{"formula": "hexagonal Rb2Mo6Se3S3", "sg": "P-6", "xc": "r2SCAN+rVV10", "formation enthalpy [eV atom⁻¹]": -0.9}
{"formula": "hexagonal AlB3O3N(BO3)", "sg": "P-6", "xc": "r2SCAN meta-GGA", "atomic volume [A^3/atom]": 10}
{"formula": "tetragonal RbPuO3", "sg": "I4/mcm", "xc": "r2SCAN meta-GGA", "bulk modulus [GPa]": 87}
{"formula": "orthorhombic SmSCl", "sg": "Pmmn", "xc": "vdW-DF-cx", "theoretical density [g/cm3]": 4.39, "signed distance to the hull of all other phases (positive above) [meV per atom]": 81}